Calculated properties

Calculations on the reaction O-H* + MoO2Cl2 → O-MoO2Cl* + HCl at a full inhibitor layer of ethanol (bound by EtOH + OH* → C2H5O* + H2O; 3.4 per nm²), less one molecule per cell, on model native oxide of Mo: a-MoO3, 4.1 OH nm⁻² (1.46 nm² cell) with ωB97M-V//r2SCAN+rVV10 (remark: not checked against measurements; a structure isn't fully relaxed; one patch of a glass that a learned potential made) yield a reaction energy from the separated reactants to the separated products of -0.05 eV.

With ωB97M-V//r2SCAN+rVV10, we obtain for the reaction SiMe3(NEt2) → SiMe3* + NEt2* (with one of the surface's OH pulled off it and onto the Si, so that the unit has no bond to the surface; SiMe3(NEt2) = (diethylamino)trimethylsilane) on a-HfO2 with an OH site density of 6.7 sites/nm² (1.19 nm² cell) (remark: not checked against measurements; a product has no bond to the surface, and might desorb; one patch of a glass that a learned potential made) a ΔE_rxn (separated reactants → adsorbed products) of -0.56 eV.

Calculations on the reaction [C2H2N3]* + Ru(tmm)(CO)3 → [C2H2N3]Ru(tmm)(CO)2* + CO (Ru(tmm)(CO)3 = tricarbonyl(trimethylenemethane)ruthenium) at a full inhibitor layer of 1,2,4-triazole (bound by triazole → C2H2N3* + ½ H2; 5.4 per nm²) on Cu (111), bare (1.48 nm² cell) with rev-vdW-DF2//r2SCAN+rVV10 (remark: not checked against measurements) yield a ΔE_rxn (separated reactants → adsorbed products) of 0.25 eV and a reaction energy from the separated reactants to the separated products of 0.49 eV.

With rev-vdW-DF2//r2SCAN+rVV10, we obtain for the reaction C2H3O2* + N2H4 → AcOH + NHNH2* at a full inhibitor layer of acetic acid (bound by AcOH + OH* → C2H3O2* + H2O; 0.7 per nm²) on methylated a-SiO2 (SiOCH model) with 2.8 Si-CH3 and 1.4 OH per nm² (1.45 nm² cell) (remark: r2SCAN+rVV10 missed its lab check on layers' densities and losses; one patch of a glass that a learned potential made; the slab may have a lower form) a ΔE_rxn (separated reactants → adsorbed products) of -0.06 eV, a reaction energy from the separated reactants to the separated products of 0.34 eV and a gaseous product desorption energy of 0.39 eV.